Simulation summary

Compound & Symmetry & System & Theory & Remark & Result & experiment \\
\hline
TlK6P3 & P1, #1 & - & HSE06 hybrid DFT & - & calculated minimum direct band gap 1.49 eV & - \\
Cs2SiTe3 & C2/m, #12 & non-spin-polarized & GGA-PBE & - & calculated minimum direct band gap 1.19 eV & - \\
PdTl2BrF3 & Amm2, #38 & - & HSE06 hybrid DFT & - & calculated minimum direct band gap 2.74 eV & - \\
NaBaP & P-62m & - & HSEsol & - & calculated minimum direct band gap 1.46 eV; mass density 3.84 g cm⁻³; signed distance to the hull of all other phases (positive above) -75 meV per atom & - \\
RaSiN2 & Cmce, #64 & - & HSE06 hybrid DFT & - & calculated minimum direct band gap 3.91 eV & - \\
Hf2NaAsS3 & P-1, #2 & - & HSE06 hybrid DFT & - & calculated minimum direct band gap 1.28 eV & - \\
NiAsP & Cc, #9 & - & HSE06 hybrid DFT & - & calculated minimum direct band gap 1.51 eV & - \\
AlScBeS4 & P21/c, #14 & - & r2SCANh & - & calculated minimum direct band gap 2.41 eV; mass density 2.50 g cm⁻³; signed distance to the hull of all other phases (positive above) 26 meV per atom & - \\
AgInI2 & I4/mcm & - & HSE06 hybrid DFT & - & calculated minimum direct band gap 1.34 eV; mass density 5.75 g cm⁻³; signed distance to the hull of all other phases (positive above) 29 meV per atom & - \\
FeNi2LiO4 & P2/m, #10 & - & HSE06 hybrid DFT & - & calculated minimum direct band gap 2.81 eV; mass density 5.69 g cm⁻³ & - \\
ThCs2Se3 & C2/m, #12 & - & HSE06 hybrid DFT & - & calculated minimum direct band gap 3.48 eV; calculated SOC-corrected band gap 3.23 eV & - \\
TcTiPb2O6 & Pm, #6 & - & r2SCAN meta-GGA & - & calculated minimum direct band gap 1.05 eV & - \\
Mg2AlNbO6 & R32 & - & r2SCAN meta-GGA & - & calculated minimum direct band gap 3.41 eV & - \\
La2YCl9 & P63 & - & r2SCAN meta-GGA & - & calculated minimum direct band gap 4.93 eV & - \\
VCrMgO4 & Imma, #74 & - & r2SCAN+U & - & calculated minimum direct band gap 1.46 eV & - \\
BiCs4SbCl12 & R-3m, #166 & - & HSE06 hybrid DFT & - & calculated minimum direct band gap 1.14 eV & - \\
UNi3O6 & R-3, #148 & - & r2SCAN+rVV10 & - & calculated minimum direct band gap 1.30 eV & - \\
chalcopyrite silver indium ditelluride & - & - & HSE06+D3 & - & calculated minimum direct band gap 1.12 eV; mass density 6.14 g cm⁻³; signed distance to the hull of all other phases (positive above) -15 meV per atom & smallest direct gap 1.12 eV (300 K, absorption), density 6.12 g/cm³ (chalcopyrite, X-ray) \\
Zn2CuCa2P3 & P63/mmc, #194 & - & HSE06 hybrid DFT & - & calculated minimum direct band gap 1.28 eV & - \\
A-type samarium(III) oxide & - & - & HSE06 hybrid DFT & 4f levels left out & calculated minimum direct band gap 5.90 eV & Sm2O3 (cubic, Ia-3): band gap 5.0 eV \\
NbScSrBaO6 & F-43m, #216 & - & HSE06 hybrid DFT & - & calculated minimum direct band gap 4.30 eV; mass density 5.64 g cm⁻³; signed distance to the hull of all other phases (positive above) 14 meV per atom & - \\
CdPbCs2F6 & Fm-3m, #225 & - & PBE0 & - & calculated minimum direct band gap 6.68 eV; mass density 5.67 g cm⁻³; signed distance to the hull of all other phases (positive above) 0 meV per atom & - \\
BaPtF6 (barium hexafluoroplatinate(IV)) & R-3, #148 & - & HSE06 hybrid DFT & - & calculated minimum direct band gap 4.98 eV & - \\
Ba2SbH & P4/nmm, #129 & - & HSE06 hybrid DFT & - & calculated minimum direct band gap 1.19 eV & - \\